Simulation summary

XA-type Mn2FeAl | PBEsol (remark: doubtful; without LO-TO splitting) | highest zone-center phonon: 383 cm-1
Zr6PtPd [Pm-3], neutral Pd-on-Zr antisite, 32-atom cell | HSE06 | density of states within about 0.4 eV of the Fermi level: 0.763 states/eV per atom
Rb2WClI3Br2 [No. 8] | PBEsol | calculated band gap: 0.0 eV
VB3(11-20) slab [No. 166], 7.3 Å film | TASK | calculated band gap: 0.0 eV
InSb [Cmcm], Ga substituting for In (site 1 of 2), 16.7% Ga | r²SCAN | lattice constant a: 6.008 Å | lattice constant b: 6.121 Å | lattice constant c: 18.33 Å | mean distance from the doped site to its 8 nearest neighbours: 3.223 Å | change in volume per atom: -2.243 %
Ta4V4Ga3Ge [No. 10] | r²SCAN+SOC | volume: 15 Å³/atom
CsScMnBr6(11-20) slab [No. 149], 3.4 Å film | r²SCAN | ionization potential: 6.1 eV
Ti5Si [No. 155] | r²SCAN | density of states within about 0.2 eV of the Fermi level: 0.797 states/eV per atom
CoSnF6 [R-3] | HSE06 | magnetic moment: 0.4 μB/atom
Cd2Zn3SSe4 [R3m], Mg substituting for Cd (next to 3 S and 1 Se), 1 in 8 | HSE06 | calculated widest gap near the Fermi level: 1.874 eV | calculated gap between filled and empty levels: 1.874 eV
BaAg2HfSe4(001) slab [No. 23], 12.8 Å film | PBEsol | surface energy: 0.2 J/m2
ordered V3As0.5P0.5 [No. 200] | PBEsol | density of states within about 0.4 eV of the Fermi level: 0.784 states/eV per atom | energy of mixing from V3P and V3As in the Pm-3n structure: 7.408 meV/atom